Relaxed structures from a DFT study of Li on Al's site in InAl7N8 (Cm)

They can include metastable forms and reference structures, such as a clean host or a free molecule. Learned potentials proposed many of the starting structures, and made any amorphous part.

A periodic cell (Al27In4LiN32, charge -2), relaxed in r2SCAN with forces of up to 0.20 eV/Å left:
64
Lattice="-5.0701 6.3149 5.4776 5.0701 6.3149 -5.4776 -5.1002 6.3149 -5.4806" pbc="T T T"
Al -0.049 11.055 -8.185
N -0.739 9.467 -7.443
Al -2.639 9.498 -7.324
Li -2.515 12.626 -7.32
N -0.413 12.63 -7.279
Al -2.639 15.763 -7.324
N -2.999 6.315 -5.47
N 1.92 6.316 -5.457
In 5.057 6.315 -5.473
N -3.173 9.473 -5.453
In 0.004 9.473 -5.488
N 2.115 9.493 -5.485
In -5.022 12.63 -5.542
Al -0.065 12.63 -5.453
N -3.172 15.789 -5.453
Al -0.028 6.316 -5.44
Al -5.123 9.481 -5.441
Al -5.123 15.78 -5.441
N -2.966 12.63 -5.347
N -0.693 7.781 -4.488
Al -2.561 7.899 -4.531
Al 2.519 7.91 -4.495
N -5.759 8.014 -4.465
N -5.751 10.957 -4.476
Al -2.55 11.064 -4.515
Al -2.551 14.196 -4.515
N -5.751 14.303 -4.476
N -5.759 17.247 -4.465
N -0.661 11.149 -4.449
N 1.827 4.632 -2.791
N 1.826 8.001 -2.793
N -3.183 4.697 -2.733
Al -0.015 4.752 -2.739
Al -5.12 7.891 -2.707
N -3.182 7.935 -2.733
Al -0.015 7.879 -2.739
Al -5.103 11.033 -2.733
N -3.192 11.021 -2.69
Al -0.008 11.062 -2.715
Al -5.103 14.228 -2.733
N -3.192 14.24 -2.69
N -0.764 6.315 -1.982
N -5.809 9.478 -1.966
N -0.722 12.63 -1.964
N -0.596 3.149 -1.805
Al -2.503 3.165 -1.828
Al -2.677 6.316 -1.823
Al -2.503 9.466 -1.827
N -0.596 9.482 -1.805
Al -7.586 12.631 -1.818
N -5.664 12.631 -1.816
Al -2.614 12.63 -1.831
In -5.066 9.473 -0.011
N -2.956 9.454 -0.006
N -3.147 6.316 0.057
Al -7.631 11.047 0.947
Al -2.528 4.746 0.963
N -5.731 7.797 1.028
Al -2.528 7.886 0.963
Al -2.551 11.037 0.983
N -5.762 11.165 0.989
N -3.165 4.775 2.779
Al -5.078 7.884 2.762
N -3.166 7.857 2.779

A periodic cell (Al27In4LiN32, atomic moments summing to 1.4 μB), relaxed in r2SCAN with forces of up to 0.15 eV/Å left:
64
Lattice="-5.0701 6.3149 5.4776 5.0701 6.3149 -5.4776 -5.1002 6.3149 -5.4806" pbc="T T T"
Al -0.042 11.018 -8.206
N -0.74 9.468 -7.439
Al -2.621 9.468 -7.29
Li -2.577 12.627 -7.28
N -0.42 12.631 -7.264
Al -2.62 15.794 -7.288
N -2.995 6.316 -5.475
N 1.907 6.315 -5.458
In 0 9.473 -5.485
N 2.11 9.495 -5.482
In -5.03 12.63 -5.525
Al -0.042 6.315 -5.447
Al -5.125 9.479 -5.442
N -3.176 9.472 -5.446
Al -0.043 12.63 -5.404
Al -5.126 15.782 -5.442
N -3.177 15.789 -5.445
N -2.95 12.631 -5.342
Al 2.534 7.903 -4.553
N -0.69 7.785 -4.485
Al -2.563 7.891 -4.534
N -5.76 8.005 -4.469
N -5.741 10.959 -4.477
Al -2.541 11.041 -4.497
N -0.66 11.145 -4.451
Al -2.541 14.22 -4.497
N -5.741 14.302 -4.477
N -5.76 17.255 -4.469
N 1.818 4.606 -2.82
N 1.818 8.026 -2.82
N -3.186 4.721 -2.72
Al -0.054 4.748 -2.741
Al -5.112 7.928 -2.729
N -3.186 7.91 -2.72
Al -0.055 7.883 -2.741
Al -5.103 11.039 -2.727
N -3.192 11.019 -2.692
Al -0.018 11.067 -2.714
Al -5.103 14.222 -2.727
N -3.193 14.242 -2.692
N -0.724 6.315 -1.965
N -5.809 9.478 -1.962
N -0.725 12.63 -1.96
Al -2.507 3.164 -1.826
N -0.59 3.154 -1.81
Al -2.623 6.316 -1.816
Al -2.507 9.468 -1.827
N -0.59 9.476 -1.81
Al -7.581 12.63 -1.817
N -5.667 12.63 -1.819
Al -2.615 12.631 -1.832
N -3.149 6.316 0.04
In -5.07 9.473 -0.007
N -2.96 9.451 -0.005
In -0.002 12.63 -0.007
Al -2.537 11.043 0.926
Al -7.633 11.055 0.944
Al -2.525 4.748 0.954
N -5.73 7.801 1.027
Al -2.525 7.883 0.954
N -5.76 11.162 0.993
N -3.171 4.765 2.766
Al -5.088 7.879 2.763
N -3.171 7.865 2.765

A periodic cell (Al27In4LiN32, charge +2), relaxed in r2SCAN with forces of up to 0.90 eV/Å left:
64
Lattice="-5.0701 6.3149 5.4776 5.0701 6.3149 -5.4776 -5.1002 6.3149 -5.4806" pbc="T T T"
Al -0.034 11.073 -8.171
N -0.748 9.495 -7.426
Li -2.31 12.969 -7.432
Al -2.627 15.815 -7.366
N -0.413 12.653 -7.264
Al -2.576 9.313 -7.134
N -3.274 11.706 -6.166
Al -0.027 6.328 -5.453
N 1.92 6.345 -5.503
In -5.042 6.367 -5.482
In 0.035 9.481 -5.465
N 2.129 9.513 -5.47
Al -0.018 12.63 -5.452
Al -5.104 15.819 -5.466
N -3.163 15.827 -5.471
N -3.188 9.251 -5.361
Al -5.122 9.431 -5.404
Al -2.512 7.788 -4.463
N -0.652 7.78 -4.484
Al 2.523 7.931 -4.5
Al -2.518 10.794 -4.539
N -5.701 10.973 -4.498
N -0.708 11.178 -4.479
N -5.708 14.354 -4.468
N -5.757 17.286 -4.458
N -5.78 7.994 -4.445
Al -2.473 14.553 -4.351
N 1.823 8.025 -2.791
N -3.175 11.058 -2.773
N -3.161 4.709 -2.729
Al -5.093 7.918 -2.714
N -3.186 7.933 -2.709
Al -0.015 7.92 -2.737
Al -5.091 11.058 -2.74
Al -0.012 11.095 -2.732
Al -5.111 14.249 -2.708
N -3.194 14.268 -2.694
Al -0.211 4.83 -2.647
N -0.826 6.403 -1.96
N -5.8 9.506 -1.978
N -0.704 12.654 -1.954
Al -2.494 9.461 -1.874
Al -2.582 12.655 -1.892
Al -2.499 3.206 -1.779
N -0.566 3.165 -1.801
N 1.639 4.768 -1.812
Al -2.716 6.35 -1.794
N -0.595 9.523 -1.807
Al -7.572 12.619 -1.836
N -5.651 12.648 -1.829
In -0.048 6.381 -0.056
In -5.072 9.473 -0.04
N -2.965 9.47 -0.016
N -8.02 12.592 -0.006
N -3.139 6.346 0.081
Al -2.4 11.094 0.56
Al -2.511 4.768 0.96
N -5.788 7.785 1.007
Al -2.51 7.91 0.965
Al -7.585 11.086 0.96
N -5.676 11.161 1.037
N -3.167 4.797 2.747
Al -5.069 7.884 2.763
N -3.161 7.9 2.761

A periodic cell (Al27In4LiN32, charge +2, atomic moments summing to 1.4 μB), relaxed in r2SCAN with forces of up to 0.85 eV/Å left:
64
Lattice="-5.0701 6.3149 5.4776 5.0701 6.3149 -5.4776 -5.1002 6.3149 -5.4806" pbc="T T T"
Al -0.018 11.067 -8.174
Li -2.242 12.942 -7.504
N -0.751 9.49 -7.431
Al -2.628 15.809 -7.358
N -0.351 12.654 -7.276
Al -2.579 9.328 -7.15
N -3.191 11.766 -6.282
N 1.919 6.343 -5.487
In -5.052 6.356 -5.478
In 0.015 9.484 -5.465
N 2.108 9.513 -5.463
Al -5.103 15.817 -5.465
N -3.163 15.832 -5.467
Al -0.028 6.33 -5.441
N -3.198 9.296 -5.382
Al -5.141 9.427 -5.412
Al -2.518 7.814 -4.47
N -0.66 7.785 -4.478
Al 2.515 7.936 -4.492
Al -2.542 10.817 -4.518
N -5.721 10.948 -4.479
N -0.73 11.186 -4.481
N -5.696 14.341 -4.472
N -5.75 17.278 -4.453
N -5.781 7.99 -4.442
Al -2.472 14.56 -4.345
N 1.825 8.025 -2.782
N -3.187 11.061 -2.759
N -3.15 4.699 -2.731
Al -5.075 7.927 -2.717
N -3.171 7.948 -2.711
Al -0.011 7.912 -2.732
Al -5.103 11.053 -2.727
Al -0.021 11.093 -2.727
Al -5.112 14.24 -2.706
N -3.201 14.258 -2.693
Al -0.215 4.782 -2.635
N -0.813 6.379 -1.96
N -5.799 9.499 -1.967
N -0.711 12.647 -1.95
N 1.721 4.842 -1.947
Al -2.488 9.469 -1.858
Al -2.587 12.652 -1.873
N -0.599 3.143 -1.795
Al -2.511 3.192 -1.772
Al -2.734 6.346 -1.798
N -0.593 9.516 -1.806
Al -7.578 12.622 -1.83
N -5.659 12.645 -1.82
Al -5.088 6.318 0.021
In -0.106 6.332 -0.042
In -5.069 9.47 -0.032
N -2.96 9.476 0
N -8.025 12.607 0
N -3.131 6.346 0.089
Al -2.411 11.098 0.624
Al -2.524 4.759 0.971
N -5.789 7.781 1.008
Al -2.508 7.911 0.97
Al -7.582 11.092 0.961
N -5.671 11.157 1.045
N -3.176 4.799 2.756
Al -5.084 7.88 2.768
N -3.17 7.909 2.764

A periodic cell (Al27In4LiN32, charge +4), relaxed in r2SCAN with forces of up to 0.50 eV/Å left:
64
Lattice="-5.0701 6.3149 5.4776 5.0701 6.3149 -5.4776 -5.1002 6.3149 -5.4806" pbc="T T T"
Al 0.023 11.058 -8.169
N -0.699 9.482 -7.398
N -2.723 11.239 -7.362
Al -2.642 15.819 -7.339
N -0.348 12.635 -7.238
Li -2.215 13.175 -7.197
Al -2.458 9.129 -7.031
N -2.997 6.337 -5.482
In -5.092 6.367 -5.474
N 1.908 6.373 -5.48
N -3.187 15.813 -5.461
Al -0.041 6.351 -5.443
N -3.189 9.403 -5.358
Al -5.144 9.46 -5.407
In 0.045 9.496 -5.416
N 2.127 9.513 -5.423
Al -5.118 15.819 -5.443
N -0.688 7.804 -4.462
Al 2.532 7.923 -4.469
Al -2.542 7.81 -4.437
N -5.766 8.016 -4.437
N -5.698 10.946 -4.437
N -0.733 11.201 -4.446
N -5.714 14.37 -4.433
N -5.749 17.286 -4.429
Al -2.47 10.704 -4.268
Al -2.471 14.584 -4.305
N 1.827 5.084 -2.87
N 1.824 8.005 -2.757
N -3.076 4.707 -2.718
Al -0.606 4.765 -2.724
Al -5.091 7.938 -2.711
N -3.189 7.95 -2.681
Al -0.015 7.931 -2.721
Al -5.109 11.046 -2.675
Al -0.022 11.104 -2.678
Al -5.088 14.217 -2.7
N -3.197 14.259 -2.668
N -3.198 11.033 -2.633
N -0.781 6.388 -1.955
N -5.824 9.484 -1.949
N -0.725 12.661 -1.942
N -0.591 3.171 -1.789
Al -2.746 6.368 -1.766
Al -2.498 9.441 -1.759
N -0.607 9.514 -1.784
Al -7.588 12.596 -1.82
N -5.674 12.65 -1.81
Al -2.594 12.665 -1.833
Al -2.528 3.155 -1.727
In -0.246 6.344 0.002
In -5.078 9.485 -0.021
Al -5.063 6.324 0.076
N -3.095 6.35 0.125
N -2.977 9.487 0.063
Al -2.431 11.128 0.647
Al -7.658 11.099 0.891
Al -2.522 4.745 1.016
N -5.791 7.787 1.021
Al -2.519 7.945 1.026
N -5.776 11.175 0.962
N -3.191 4.787 2.776
Al -5.088 7.889 2.788
N -3.175 7.892 2.806

A periodic cell (Al27In4LiN32, charge -1, atomic moments summing to 0.7 μB), relaxed in r2SCAN with forces of up to 0.15 eV/Å left:
64
Lattice="-5.0701 6.3149 5.4776 5.0701 6.3149 -5.4776 -5.1002 6.3149 -5.4806" pbc="T T T"
Al -0.059 11.014 -8.203
N -0.742 9.459 -7.435
Al -2.642 9.485 -7.324
Li -2.634 12.63 -7.347
N -0.409 12.631 -7.259
Al -2.642 15.776 -7.323
N -3.001 6.315 -5.475
N 1.91 6.316 -5.455
In 0.005 9.464 -5.483
N 2.112 9.494 -5.486
In -5.017 12.63 -5.543
Al -0.039 6.315 -5.44
Al -5.127 9.479 -5.446
N -3.176 9.467 -5.45
Al -0.046 12.63 -5.399
Al -5.128 15.782 -5.446
N -3.177 15.793 -5.45
N -2.945 12.631 -5.33
N -0.695 7.782 -4.48
Al -2.566 7.89 -4.533
Al 2.517 7.909 -4.506
N -5.762 8.009 -4.471
N -5.741 10.963 -4.48
Al -2.539 11.037 -4.506
Al -2.539 14.224 -4.506
N -5.741 14.297 -4.48
N -5.762 17.252 -4.47
N -0.656 11.14 -4.45
N 1.842 4.626 -2.794
N 1.842 8.006 -2.794
N -3.196 4.724 -2.72
Al -0.002 4.742 -2.743
Al -5.129 7.932 -2.725
N -3.196 7.908 -2.72
Al -0.002 7.889 -2.743
Al -5.103 11.039 -2.729
N -3.191 11.02 -2.695
Al -0.009 11.064 -2.712
Al -5.103 14.222 -2.729
N -3.191 14.241 -2.695
N -0.722 6.316 -1.981
N -5.812 9.487 -1.957
N -0.725 12.63 -1.963
Al -2.506 3.167 -1.824
N -0.596 3.154 -1.811
Al -2.614 6.316 -1.82
Al -2.507 9.464 -1.824
N -0.596 9.477 -1.811
Al -7.588 12.63 -1.823
N -5.666 12.631 -1.817
Al -2.615 12.63 -1.826
N -3.149 6.316 0.038
In -5.066 9.483 -0.006
N -2.958 9.451 -0.008
In -0.013 12.631 -0.004
Al -7.636 11.055 0.944
Al -2.528 4.745 0.959
N -5.726 7.806 1.028
Al -2.528 7.886 0.959
Al -2.553 11.037 0.972
N -5.766 11.164 0.998
N -3.166 4.777 2.771
Al -5.078 7.882 2.766
N -3.166 7.854 2.771

A periodic cell (Al27In4LiN32, charge +1, atomic moments summing to 0.7 μB), relaxed in r2SCAN with forces of up to 0.16 eV/Å left:
64
Lattice="-5.0701 6.3149 5.4776 5.0701 6.3149 -5.4776 -5.1002 6.3149 -5.4806" pbc="T T T"
Al -0.034 11.068 -8.166
Li -2.316 12.9 -7.48
N -0.748 9.486 -7.427
Al -2.628 15.813 -7.362
N -0.391 12.655 -7.276
Al -2.601 9.38 -7.156
N -3.191 11.775 -6.17
N 1.92 6.343 -5.491
In -5.052 6.36 -5.476
In 0.018 9.475 -5.466
N 2.113 9.515 -5.473
Al -0.031 12.624 -5.46
Al -5.113 15.814 -5.461
N -3.164 15.831 -5.466
Al -0.029 6.324 -5.44
N -3.194 9.258 -5.374
Al -5.127 9.442 -5.418
Al -2.54 10.833 -4.591
Al -2.52 7.803 -4.468
N -0.659 7.776 -4.476
Al 2.519 7.942 -4.498
N -5.725 10.97 -4.496
N -0.709 11.172 -4.475
N -5.704 14.333 -4.476
N -5.758 17.28 -4.453
N -5.78 7.998 -4.446
Al -2.49 14.521 -4.372
N 1.821 8.039 -2.795
N -3.181 11.061 -2.785
N -3.168 4.705 -2.725
Al -5.089 7.918 -2.713
N -3.18 7.941 -2.705
Al -0.017 7.908 -2.727
Al -5.101 11.054 -2.748
Al -0.014 11.092 -2.733
Al -5.118 14.243 -2.709
N -3.202 14.252 -2.702
Al -0.14 4.813 -2.61
N -5.797 9.503 -1.969
N -0.707 12.649 -1.952
N 1.695 4.808 -1.911
N -0.822 6.388 -1.949
Al -2.494 9.477 -1.871
Al -2.586 12.644 -1.884
N -0.602 3.147 -1.802
Al -2.505 3.196 -1.786
Al -2.71 6.346 -1.79
N -0.597 9.522 -1.805
Al -7.578 12.632 -1.829
N -5.657 12.644 -1.82
In 0.03 6.355 -0.064
In -5.072 9.473 -0.027
N -2.961 9.477 -0.002
N -8.023 12.589 0.005
N -3.153 6.345 0.083
Al -2.429 11.098 0.655
Al -2.514 4.771 0.959
N -5.794 7.779 1.006
Al -2.504 7.9 0.962
Al -7.575 11.083 0.977
N -5.665 11.158 1.06
N -3.169 4.804 2.756
Al -5.082 7.889 2.767
N -3.165 7.912 2.761

A periodic cell (Al27In4LiN32, charge +3, atomic moments summing to 0.6 μB), relaxed in r2SCAN with forces of up to 0.20 eV/Å left:
64
Lattice="-5.0701 6.3149 5.4776 5.0701 6.3149 -5.4776 -5.1002 6.3149 -5.4806" pbc="T T T"
Al -0.014 11.058 -8.153
N -0.662 9.455 -7.393
N -2.896 11.208 -7.303
Li -2.289 13.086 -7.261
Al -2.636 15.828 -7.335
N -0.396 12.641 -7.237
Al -2.449 9.239 -7.072
In -5.099 6.347 -5.454
N -3.001 6.33 -5.477
N 1.915 6.355 -5.461
Al -0.036 6.346 -5.434
N -3.182 9.389 -5.359
Al -5.136 9.461 -5.416
In 0.066 9.49 -5.422
N 2.147 9.519 -5.428
Al -5.127 15.82 -5.435
N -3.187 15.817 -5.45
N -0.683 7.803 -4.459
Al 2.534 7.926 -4.465
N -5.691 10.964 -4.454
N -0.728 11.195 -4.451
Al -2.542 7.811 -4.449
N -5.762 8.021 -4.439
N -5.702 14.338 -4.446
N -5.767 17.272 -4.419
Al -2.469 10.707 -4.291
Al -2.464 14.582 -4.304
N 1.673 4.991 -2.899
N 1.821 8.037 -2.758
N -3.125 4.71 -2.716
Al -0.421 4.807 -2.739
Al -5.101 7.928 -2.703
Al -0.012 7.939 -2.72
N -3.188 7.955 -2.686
Al -5.108 11.054 -2.683
Al -0.014 11.109 -2.683
Al -5.076 14.211 -2.695
N -3.179 14.256 -2.664
N -3.194 11.039 -2.649
N -5.814 9.494 -1.952
N -0.799 6.397 -1.95
N -0.71 12.668 -1.937
N -0.581 3.196 -1.803
Al -2.734 6.359 -1.78
Al -2.495 9.452 -1.76
N -0.602 9.522 -1.783
Al -7.579 12.624 -1.812
N -5.661 12.647 -1.801
Al -2.581 12.657 -1.817
Al -2.512 3.185 -1.743
In -0.141 6.337 -0.02
In -5.064 9.479 -0.024
Al -5.071 6.326 0.061
N -3.112 6.347 0.107
N -2.967 9.472 0.053
Al -2.479 11.096 0.76
Al -7.657 11.105 0.92
Al -2.519 4.764 1.009
N -5.785 7.79 1.025
Al -2.517 7.923 1.019
N -5.784 11.168 0.961
N -3.179 4.807 2.784
Al -5.073 7.901 2.791
N -3.158 7.921 2.817

A periodic cell (Al27In4LiN32, charge -2), relaxed in r2SCAN:
64
Lattice="-5.0701 6.3149 5.4776 5.0701 6.3149 -5.4776 -5.1002 6.3149 -5.4806" pbc="T T T"
Al -0.035 11.038 -8.201
N -0.742 9.475 -7.454
Al -2.643 9.489 -7.292
Al -2.524 12.63 -7.295
N -0.615 12.618 -7.286
Al -2.635 15.79 -7.293
In -5.013 6.358 -5.467
In -0.072 9.441 -5.47
N 2.083 9.476 -5.483
N -3.229 9.619 -5.536
In -5.088 12.618 -5.48
N -2.981 12.655 -5.461
Al -0.062 6.317 -5.434
Al -5.092 9.483 -5.442
Al -0.035 12.622 -5.442
Al -5.123 15.798 -5.438
N -3.176 15.764 -5.438
N -0.533 7.756 -4.453
Li -2.542 7.894 -4.515
Al 2.502 7.892 -4.526
N -5.775 8.017 -4.46
N -5.777 10.943 -4.461
Al -2.569 11.039 -4.545
N -0.682 11.167 -4.462
Al -2.546 14.212 -4.52
N -5.756 14.318 -4.468
N -5.744 17.277 -4.47
N -3.191 4.719 -2.712
Al -0.019 4.754 -2.727
N 1.895 4.775 -2.738
Al -5.087 7.92 -2.713
Al -0.02 7.869 -2.733
N 1.912 7.876 -2.687
Al -5.106 11.032 -2.728
N -3.19 11.035 -2.714
Al -0.026 11.067 -2.72
Al -5.109 14.225 -2.721
N -3.19 14.225 -2.713
N -3.25 7.921 -2.545
N -5.825 9.487 -1.952
N -0.718 12.633 -1.951
N -0.722 6.306 -1.946
Al -2.515 3.163 -1.821
N -0.6 3.155 -1.827
Al -2.623 6.343 -1.832
Al -2.513 9.447 -1.828
N -0.579 9.474 -1.806
Al -7.594 12.615 -1.826
N -5.662 12.627 -1.838
Al -2.603 12.623 -1.821
N -8.037 12.51 -0.07
N -3.157 6.301 0.049
In -5.05 9.466 -0.017
N -2.945 9.489 0.032
N -3.144 12.615 0.01
Al -2.55 4.719 0.949
Al -7.617 11.058 0.941
Al -2.519 11.071 0.949
N -5.735 7.783 1.009
Al -2.536 7.894 0.955
N -5.733 11.134 1.012
N -3.187 4.735 2.741
Al -5.091 7.876 2.758
N -3.177 7.878 2.758

A periodic cell (Al27In4LiN32), relaxed in r2SCAN with forces of up to 0.19 eV/Å left:
64
Lattice="-5.0701 6.3149 5.4776 5.0701 6.3149 -5.4776 -5.1002 6.3149 -5.4806" pbc="T T T"
Al -0.032 11.044 -8.197
N -0.748 9.478 -7.457
Al -2.646 9.489 -7.311
Al -2.53 12.628 -7.295
N -0.608 12.632 -7.29
Al -2.639 15.801 -7.292
N 1.932 6.312 -5.465
In -5.022 6.376 -5.461
In -0.116 9.447 -5.477
Al -5.117 9.499 -5.46
N 2.04 9.465 -5.466
N -3.243 9.635 -5.54
In -5.096 12.617 -5.469
N -2.989 12.655 -5.464
Al -0.034 12.632 -5.44
Al -5.121 15.799 -5.438
N -3.174 15.781 -5.438
Al 2.502 7.893 -4.518
N -5.774 8.029 -4.463
Li -2.656 7.954 -4.508
N -5.805 10.938 -4.463
Al -2.566 11.056 -4.526
N -0.681 11.169 -4.458
Al -2.551 14.218 -4.51
N -5.757 14.323 -4.467
N -5.732 17.29 -4.475
N -0.531 7.703 -4.448
N -3.189 4.723 -2.709
Al -0.022 4.75 -2.722
N 1.895 4.777 -2.736
Al -5.101 7.929 -2.715
Al -0.033 7.865 -2.683
N 1.902 7.88 -2.694
Al -5.111 11.025 -2.732
N -3.192 11.044 -2.712
Al -0.031 11.073 -2.712
Al -5.107 14.228 -2.725
N -3.194 14.227 -2.71
N -3.237 7.926 -2.543
N -5.828 9.482 -1.956
N -0.726 6.298 -1.94
Al -7.576 12.626 -1.869
N -0.707 12.638 -1.932
Al -2.536 3.159 -1.822
N -0.619 3.158 -1.821
Al -2.618 6.329 -1.82
Al -2.511 9.474 -1.815
N -0.582 9.476 -1.804
N -5.656 12.625 -1.838
Al -2.6 12.633 -1.827
N -8.015 12.504 -0.081
N -3.16 6.31 0.047
In -5.049 9.444 -0.021
N -2.942 9.497 0.031
Al -5.088 12.582 0.008
Al -2.578 4.732 0.956
N -5.744 7.78 1.017
Al -2.539 7.904 0.954
Al -7.593 11.036 0.969
N -5.719 11.129 1.007
Al -2.522 11.075 0.952
N -3.194 4.75 2.758
Al -5.097 7.881 2.761
N -3.179 7.882 2.758

A periodic cell (Al27In4LiN32, charge +2), relaxed in r2SCAN with forces of up to 0.39 eV/Å left:
64
Lattice="-5.0701 6.3149 5.4776 5.0701 6.3149 -5.4776 -5.1002 6.3149 -5.4806" pbc="T T T"
Al 0.011 11.036 -8.159
Al -2.47 9.47 -7.629
Al 2.498 9.467 -7.374
N -0.648 9.442 -7.34
Al -2.458 12.611 -7.284
N -0.568 12.614 -7.274
N 1.932 6.3 -5.453
N 2.209 9.434 -5.472
N -3.273 9.539 -5.532
In -5.083 12.609 -5.494
N -2.965 12.628 -5.467
In -4.956 6.336 -5.446
Al -5.09 15.801 -5.402
N -3.142 15.765 -5.448
In -0.066 9.132 -5.284
N -2.756 8.677 -4.957
Al 2.523 7.816 -4.468
N -5.797 10.96 -4.471
N -0.569 11.062 -4.48
Al -2.524 14.227 -4.535
N -5.733 14.311 -4.468
N -5.779 7.951 -4.431
N -5.715 17.27 -4.428
Al -2.37 11.33 -4.336
Li -2.104 7.238 -4.077
Al -5.077 11.003 -2.76
N -3.159 4.733 -2.726
Al 0.003 4.753 -2.731
N 1.929 4.763 -2.725
Al -5.057 7.905 -2.706
N 1.938 7.862 -2.669
N -3.151 11.041 -2.698
Al 0.03 11.066 -2.683
Al -5.061 14.203 -2.737
N -3.164 14.197 -2.732
N -3.195 7.913 -2.55
Al 0.087 7.931 -2.56
N -0.705 6.349 -2.021
N -5.771 9.476 -1.955
N -0.624 3.163 -1.855
N -5.623 12.608 -1.875
N -0.679 12.627 -1.928
Al -2.615 6.31 -1.784
Al -7.64 9.487 -1.807
Al -2.481 9.455 -1.799
N -0.556 9.494 -1.774
Al -7.544 12.611 -1.842
Al -2.554 12.648 -1.793
N -7.949 12.538 -0.057
Al -5.026 12.509 -0.098
Al -0.693 3.13 0.01
Al -5.053 6.276 0.021
N -3.133 6.297 0.049
In -5.041 9.44 0.001
N -2.934 9.488 0.04
Al -2.51 7.875 0.918
Al -7.594 11.015 0.934
Al -2.479 11.066 0.93
Al -2.599 4.754 0.991
N -5.719 7.736 1.012
N -5.702 11.194 1.005
N -3.146 7.868 2.746
N -3.155 4.737 2.779
Al -5.075 7.869 2.759

A periodic cell (Al27In4LiN32, charge +2, atomic moments summing to 1.4 μB), relaxed in r2SCAN with forces of up to 0.12 eV/Å left:
64
Lattice="-5.0701 6.3149 5.4776 5.0701 6.3149 -5.4776 -5.1002 6.3149 -5.4806" pbc="T T T"
Al -0.012 11.057 -8.179
N -0.728 9.449 -7.451
Al -2.639 9.51 -7.302
Al -2.502 12.613 -7.276
N -0.605 12.611 -7.261
N -3.237 9.685 -5.556
N 1.9 6.347 -5.45
In -5.048 6.371 -5.459
N -2.67 6.369 -5.473
In -0.086 9.482 -5.51
In -5.093 12.596 -5.457
N -2.986 12.687 -5.465
N 2.025 9.434 -5.435
Al -0.012 12.621 -5.427
Al -5.104 15.821 -5.397
N -3.159 15.824 -5.434
N -1.666 7.127 -5.084
Al 2.56 7.902 -4.505
N -5.809 10.923 -4.478
Al -2.568 11.082 -4.542
Al -2.536 14.222 -4.515
N -5.733 14.327 -4.485
N -5.699 17.314 -4.458
N -5.696 8.038 -4.444
N -0.672 11.127 -4.436
Li -3.082 8.235 -4.342
Al -5.073 10.981 -2.775
Al -5.063 14.223 -2.757
N -3.17 4.732 -2.689
Al 0.02 4.753 -2.723
N 1.919 4.791 -2.735
N 1.909 7.901 -2.705
N -3.167 11.049 -2.715
Al -0.009 11.081 -2.698
N -3.166 14.236 -2.709
Al -5.091 7.91 -2.649
N -3.252 7.943 -2.486
Al 0.1 7.91 -2.38
N -0.707 6.338 -2.001
Al -7.525 12.651 -1.993
N -5.811 9.487 -1.938
N -5.628 12.594 -1.921
N -0.673 12.643 -1.917
Al -2.514 3.153 -1.807
N -0.609 3.171 -1.825
Al -2.618 6.36 -1.805
Al -7.662 9.518 -1.798
Al -2.514 9.481 -1.798
N -0.57 9.503 -1.785
Al -2.585 12.642 -1.844
Al -5.047 12.414 -0.14
Al -0.002 3.21 -0.004
In -5.005 9.398 -0.015
N -2.91 9.519 0.05
N -3.142 6.302 0.065
Al -2.513 7.914 0.949
Al -2.568 4.728 0.965
N -5.733 7.757 1.03
Al -7.543 10.956 1.045
N -5.684 11.112 1.003
Al -2.507 11.079 0.977
N -3.179 4.765 2.788
Al -5.078 7.897 2.764
N -3.162 7.899 2.764

A periodic cell (Al27In4LiN32, charge +4), relaxed in r2SCAN with forces of up to 0.82 eV/Å left:
64
Lattice="-5.0701 6.3149 5.4776 5.0701 6.3149 -5.4776 -5.1002 6.3149 -5.4806" pbc="T T T"
Al -0.063 11.064 -8.181
Al -2.615 9.413 -7.408
Al 2.482 9.435 -7.398
N -0.737 9.477 -7.444
N -0.632 12.608 -7.252
Al -2.547 12.507 -7.191
In 4.966 6.398 -5.453
N -2.972 6.732 -5.453
N -2.908 9.135 -5.454
In -0.03 9.467 -5.492
N 2.192 9.555 -5.511
N -3.002 12.515 -5.399
In -5.089 12.615 -5.448
Al -0.079 12.647 -5.416
Al -5.096 15.805 -5.374
N -3.183 15.838 -5.383
N -2.881 7.995 -4.813
Al 2.158 7.813 -4.538
N -6.033 7.965 -4.465
Al -2.502 10.966 -4.455
Al -2.563 14.18 -4.523
N -5.758 14.32 -4.478
N 0.099 7.742 -4.41
N -5.83 10.978 -4.431
N -0.643 11.14 -4.441
N -5.718 17.286 -4.449
Li -1.563 6.925 -3.853
N 1.86 4.73 -2.688
N -3.223 4.753 -2.717
Al -0.046 4.762 -2.739
Al -5.937 7.906 -2.68
Al -5.114 11.026 -2.721
N -3.19 10.992 -2.721
Al 0.011 11.119 -2.7
Al -5.117 14.22 -2.735
N -3.221 14.201 -2.737
Al 0.186 7.948 -2.592
N 2.102 7.881 -2.511
N -0.786 6.397 -1.989
N -0.702 12.659 -1.962
N -0.662 3.184 -1.855
N -5.829 9.538 -1.903
Al -2.582 12.647 -1.869
Al -7.568 12.743 -1.873
N -0.527 9.507 -1.775
N -5.672 12.644 -1.82
Al -7.698 9.594 -1.702
Al -2.341 9.806 -1.619
Al -2.526 5.965 -1.549
N -3.075 12.482 -0.063
Al -4.958 12.58 -0.055
Al -0.837 3.154 0.026
In -5.095 9.501 0.031
N -2.979 9.471 0.036
N -3.206 6.326 0.089
Al -2.528 7.903 0.938
N -5.772 7.803 1.005
Al -2.502 11.043 0.992
Al -7.66 11.065 0.989
N -5.811 11.266 1.001
Al -2.613 4.794 1.072
Al -5.106 7.9 2.738
N -3.2 7.894 2.697
N -3.183 4.82 2.868
